Computed values

Within CCSD(T)//ωB97X-D3(BJ), the gas-phase reaction Al(CH3CH(CH3)O)(CH3)2 + B(OH)(OSiH3)2 → Al(OB(OSiH3)2)(CH3)2 + CH3CH(CH3)OH (second reactant: a molecular model of boron's hydroxyl; surface modeled: silica) (remark: not checked against measurements; the new group bends back onto the metal, which a surface may not allow) is found to have an enthalpy change from reactants to products at 298 K of -30.0 kJ/mol. the gas-phase oxidative addition Rh(hfac)(CO)₂ + HCl → RhH(hfac)Cl(CO)₂, hfac = 1,1,1,5,5,5-hexafluoropentane-2,4-dionate (hfac: hexafluoroacetylacetonate) was studied in r²SCAN-D4//ωB97X-D3(BJ) (remark: the same calculation in ωB97M-V missed its lab check on transition metals' reaction enthalpies), where its enthalpy change from reactants to products at 298 K equals 3.4 kJ/mol. the ligand redistribution SiHCl₂CH₃(g) + Al(CH₃)₃(g) → SiHCl(CH₃)₂(g) + Al(CH₃)₂Cl(g) was studied in r²SCAN-D4//ωB97X-D3(BJ) (remark: not checked against measurements), where its enthalpy change from reactants to products at 298 K equals -80.9 kJ/mol. Within PBE0-D3(BJ)//ωB97X-D3(BJ), the gas-phase protolysis ScCl3 + CH3SH → Sc(CH3S)Cl2 + HCl (remark: the same calculation in ωB97M-V missed its lab check on transition metals' reaction enthalpies) is found to have an enthalpy change from reactants to products at 298 K of 69.0 kJ/mol. the gas-phase protolysis MoCl5 + HBr → MoBrCl4 + HCl was studied in ωB97M-V//ωB97X-D3(BJ) (remark: this method missed its lab check on transition metals' reaction enthalpies), where its enthalpy change from reactants to products at 298 K equals -6.0 kJ/mol, its reaction free energy ΔG at 100 °C and 1 bar equals -7.7 kJ/mol, its reaction free energy ΔG at 200 °C and 1 bar equals -8.1 kJ/mol, its reaction free energy ΔG at 300 °C and 1 bar equals -8.5 kJ/mol and its reaction free energy ΔG at 400 °C and 1 bar equals -8.8 kJ/mol. the addition WO₂Cl₂(g) + HBr(g) → WO(OH)BrCl₂(g) was studied in PBE0-D3(BJ)//ωB97X-D3(BJ) (remark: not checked against measurements), where its enthalpy change from reactants to products at 298 K equals -43.0 kJ/mol. the formation of Ir(CO)₃ and CH₃Cl from IrCl(CO)₃ and CH₃ via gas-phase abstraction was studied in r²SCAN-D4//ωB97X-D3(BJ) (remark: the same calculation in ωB97M-V missed its lab check on transition metals' reaction enthalpies; strong spin-orbit coupling is left out), where its enthalpy change from reactants to products at 298 K equals 42.1 kJ/mol. Within PBE0-D3(BJ)//ωB97X-D3(BJ), the ligand redistribution Ga(C₂H₅)(CH₃)₂(g) + Al(CH₃)₃(g) → Ga(CH₃)₃(g) + Al(C₂H₅)(CH₃)₂(g) (remark: not checked against measurements) is found to have an enthalpy change from reactants to products at 298 K of 3.0 kJ/mol. Within PW6B95-D3(BJ)//ωB97X-D3(BJ), the protolytic elimination of HF from In(NH₂)₂F + NH₃ to form In(NH₂)₃ in the gas phase is found to have an enthalpy change from reactants to products at 298 K of 65.3 kJ/mol. Within PW6B95-D3(BJ)//ωB97X-D3(BJ), the protolytic elimination of HF from Mo(NH₂)F₅ + NH₃ to form Mo(NH₂)₂F₄ in the gas phase (remark: the same calculation in ωB97M-V missed its lab check on transition metals' reaction enthalpies) is found to have an enthalpy change from reactants to products at 298 K of 21.8 kJ/mol. Within r²SCAN-D4//ωB97X-D3(BJ), the bimolecular oxidative-addition reaction between CoCl₂(g) and SiH₂Cl₂(g) producing CoH(SiHCl₂)Cl₂(g) (remark: the same calculation in ωB97M-V missed its lab check on transition metals' reaction enthalpies; a species has a lower, rearranged form) is found to have an enthalpy change from reactants to products at 298 K of 164.6 kJ/mol. the gas-phase ligand exchange MoO2I2 + SiCl4 → MoO2ClI + SiCl3I was studied in PBE0-D3(BJ)//ωB97X-D3(BJ) (remark: not checked against measurements), where its enthalpy change from reactants to products at 298 K equals 19.4 kJ/mol. the gas-phase protolysis Pt(acac)2 + (CH3)2NNH2 → Pt(CH3N(CH3)NH)(acac) + Hacac (Hacac: acetylacetone (enol), acac: acetylacetonate) was studied in PW6B95-D3(BJ)//ωB97X-D3(BJ) (remark: the same calculation in ωB97M-V missed its lab check on transition metals' reaction enthalpies), where its enthalpy change from reactants to products at 298 K equals 53.6 kJ/mol. the ligand redistribution GeCl₄(g) + In(CH₃)₃(g) → GeCl₃CH₃(g) + In(CH₃)₂Cl(g) was studied in ωB97M-V//ωB97X-D3(BJ) (remark: not checked against measurements), where its enthalpy change from reactants to products at 298 K equals -112.3 kJ/mol, its reaction free energy ΔG at 100 °C and 1 bar equals -113.8 kJ/mol, its reaction free energy ΔG at 200 °C and 1 bar equals -114.4 kJ/mol, its reaction free energy ΔG at 300 °C and 1 bar equals -115.0 kJ/mol and its reaction free energy ΔG at 400 °C and 1 bar equals -115.7 kJ/mol. the gas-phase ligand exchange IrH2F4 + BH3 → IrH3F3 + BH2F was studied in CCSD(T)//ωB97X-D3(BJ) (remark: not checked against measurements; a species has a lower, rearranged form; strong spin-orbit coupling is left out; a species is a high-lying quartet, not what would really form), where its enthalpy change from reactants to products at 298 K equals -77.6 kJ/mol. Within ωB97M-V//ωB97X-D3(BJ), the gas-phase abstraction Ru(CH2CHCHCH2)(PhEt) + O → Ru(cyclo[C(CHCH3)CHCHCHCHCH])(CH2CHCHCH2) + OH (PhEt: ethylbenzene) (remark: this method missed its lab check on transition metals' reaction enthalpies) is found to have an enthalpy change from reactants to products at 298 K of -52.3 kJ/mol, a reaction free energy ΔG at 100 °C and 1 bar of -63.3 kJ/mol, a reaction free energy ΔG at 200 °C and 1 bar of -66.6 kJ/mol, a reaction free energy ΔG at 300 °C and 1 bar of -70.2 kJ/mol and a reaction free energy ΔG at 400 °C and 1 bar of -73.8 kJ/mol. the gas-phase protolysis ScBr3 + CH3CH2OH → Sc(CH3CH2O)Br2 + HBr was studied in PBE0-D3(BJ)//ωB97X-D3(BJ) (remark: the same calculation in ωB97M-V missed its lab check on transition metals' reaction enthalpies), where its enthalpy change from reactants to products at 298 K equals 10.1 kJ/mol. Within CCSD(T)//ωB97X-D3(BJ), the ligand redistribution RuHCl(CO)₃(g) + BH₃(g) → RuH₂(CO)₃(g) + BH₂Cl(g) (remark: not checked against measurements) is found to have an enthalpy change from reactants to products at 298 K of -1.9 kJ/mol. the gas-phase ligand exchange PtHF5 + SiH4 → PtH2F4 + SiH3F was studied in CCSD(T)//ωB97X-D3(BJ) (remark: not checked against measurements; a large T1 diagnostic; a species has a lower, rearranged form; strong spin-orbit coupling is left out), where its enthalpy change from reactants to products at 298 K equals -634.4 kJ/mol. the ligand redistribution BBr₂CH₃(g) + Al(CH₃)₃(g) → BBr(CH₃)₂(g) + Al(CH₃)₂Br(g) was studied in r²SCAN-D4//ωB97X-D3(BJ) (remark: not checked against measurements), where its enthalpy change from reactants to products at 298 K equals -108.4 kJ/mol. the gas-phase protolysis MoHCp(CO)3 + HCl → MoCpCl(CO)3 + H2 was studied in PW6B95-D3(BJ)//ωB97X-D3(BJ) (remark: the same calculation in ωB97M-V missed its lab check on transition metals' reaction enthalpies), where its enthalpy change from reactants to products at 298 K equals -29.7 kJ/mol. Within ωB97M-V//ωB97X-D3(BJ), the bimolecular oxidative-addition reaction between W(CO)₅(g) and HBr(g) producing WHBr(CO)₅(g) (remark: this method missed its lab check on transition metals' reaction enthalpies; the path may end in a higher isomer of the product) is found to have an enthalpy change from reactants to products at 298 K of -140.5 kJ/mol, a reaction free energy ΔG at 100 °C and 1 bar of -89.0 kJ/mol, a reaction free energy ΔG at 200 °C and 1 bar of -74.8 kJ/mol, a reaction free energy ΔG at 300 °C and 1 bar of -60.6 kJ/mol and a reaction free energy ΔG at 400 °C and 1 bar of -46.6 kJ/mol. Within PW6B95-D3(BJ)//ωB97X-D3(BJ), the gas-phase abstraction MoH2(EtCp)2 + O → MoH(EtCp)2 + OH (remark: the same calculation in ωB97M-V missed its lab check on transition metals' reaction enthalpies) is found to have an enthalpy change from reactants to products at 298 K of -148.1 kJ/mol. the ligand redistribution Ti(CH₃)₂I₂(g) + Al(CH₃)₃(g) → Ti(CH₃)₃I(g) + Al(CH₃)₂I(g) was studied in ωB97M-V//ωB97X-D3(BJ) (remark: not checked against measurements), where its enthalpy change from reactants to products at 298 K equals 12.5 kJ/mol, its reaction free energy ΔG at 100 °C and 1 bar equals 6.4 kJ/mol, its reaction free energy ΔG at 200 °C and 1 bar equals 4.8 kJ/mol, its reaction free energy ΔG at 300 °C and 1 bar equals 3.2 kJ/mol and its reaction free energy ΔG at 400 °C and 1 bar equals 1.6 kJ/mol. the gas-phase abstraction Ir(acac)3 + OH → Ir(CH3C(O)CHC(CH2)O)(acac)2 + H2O (acac: acetylacetonate) was studied in r²SCAN-D4//ωB97X-D3(BJ) (remark: the same calculation in ωB97M-V missed its lab check on transition metals' reaction enthalpies), where its enthalpy change from reactants to products at 298 K equals -111.8 kJ/mol. Within PW6B95-D3(BJ)//ωB97X-D3(BJ), the gas-phase protolysis Ru(acac)2(CO)2 + H2O2 → Ru(acac)(OOH)(CO)2 + Hacac (Hacac: acetylacetone (enol), acac: acetylacetonate) (remark: the same calculation in ωB97M-V missed its lab check on transition metals' reaction enthalpies) is found to have an enthalpy change from reactants to products at 298 K of 82.2 kJ/mol. Within PBE0-D3(BJ)//ωB97X-D3(BJ), the ligand redistribution ReF₆(g) + TiCl₄(g) → ReClF₅(g) + TiCl₃F(g) (remark: not checked against measurements; strong spin-orbit coupling is left out) is found to have an enthalpy change from reactants to products at 298 K of -17.5 kJ/mol. Within r²SCAN-D4//ωB97X-D3(BJ), the ligand redistribution InHF₂(g) + AlH₃(g) → InH₂F(g) + AlH₂F(g) (remark: not checked against measurements) is found to have an enthalpy change from reactants to products at 298 K of -132.4 kJ/mol. the insertion reaction ReCl₅ + SiF₂ → Re(SiClF₂)Cl₄ in the gas phase was studied in r²SCAN-D4//ωB97X-D3(BJ) (remark: the same calculation in ωB97M-V missed its lab check on transition metals' reaction enthalpies; strong spin-orbit coupling is left out), where its enthalpy change from reactants to products at 298 K equals -215.1 kJ/mol. the gas-phase oxidative addition Ru(PhEt) + H2S → RuH(PhEt)(SH) (PhEt: ethylbenzene) was studied in ωB97M-V//ωB97X-D3(BJ) (ωB97X-V for some structures) (remark: this method missed its lab check on transition metals' reaction enthalpies), where its enthalpy change from reactants to products at 298 K equals -227.2 kJ/mol, its reaction free energy ΔG at 100 °C and 1 bar equals -164.2 kJ/mol, its reaction free energy ΔG at 200 °C and 1 bar equals -146.9 kJ/mol, its reaction free energy ΔG at 300 °C and 1 bar equals -129.7 kJ/mol and its reaction free energy ΔG at 400 °C and 1 bar equals -112.6 kJ/mol. Within r²SCAN-D4//ωB97X-D3(BJ), the gas-phase ligand exchange SiF4 + Al(N(CH3)2)3 → SiF3N(CH3)2 + Al(N(CH3)2)2F (remark: not checked against measurements) is found to have an enthalpy change from reactants to products at 298 K of -37.1 kJ/mol. the gas-phase reaction of Zr(N(CH₃)₂)4 with N₂H₄ to form Zr(N(CH₃)₂)3(NH₂NH) and HN(CH₃)₂ was studied in PW6B95-D3(BJ)//ωB97X-D3(BJ) (remark: the same calculation in ωB97M-V missed its lab check on transition metals' reaction enthalpies), where its enthalpy change from reactants to products at 298 K equals -27.3 kJ/mol.